Computed values

c-indium(III) oxide, zirconium–vacancy complex (Zr_{In}–V_{O}) / DFT-r2SCAN / lowest energy found relative to the nearest pair (charge +3, 4.78 Å apart) -0.44 eV / lowest energy found relative to the nearest pair (charge +3, 4.98 Å apart) -0.41 eV
α-V2O5 (space group Pmmn), F on O's site, site 4e at 0.25 0.1 0.49 / r²SCAN+rVV10 with HSE06 band edges / transition level above valence band (+1/0) 2.41 eV / transition level below conduction band (+1/0) 0.86 eV